Simulation summary

formula  space group  theory  remark  mixing energy relative to V5Se4 and V5S4 in the I4/m structure [meV atom⁻¹]
SSe3V5  Cm  HISS  doubtful: it includes the strain energy of another functional's geometry  3.409